Q: What does DFT-HSE06 give for monoclinic Cd₂BaK₂S₄ (C2/m, no. 12)?
A: The mean distance from the K site to its 14 nearest neighbours is 3.789 Å.